Computed values

## Bi₂SO₅ [Cm], pressurized to 5 GPa
CAM-B3LYP results
calculated band gap: 6.07 eV

## Sr₂PtH₄ [I4/mmm]
DFT (PBEsol) results
compression modulus: 48 GPa

## Cd₂FeHgTe₄ [Pmm2]
HISS results
net magnetization: 0.00 Bohr magnetons per atom

## I [I4/mmm], at 2 GPa
GW (G0W0 from PBEsol) results
calculated band gap: 0.00 eV
experiment: I2 (orthorhombic) at ambient pressure: band gap 1.3 eV (approximate value)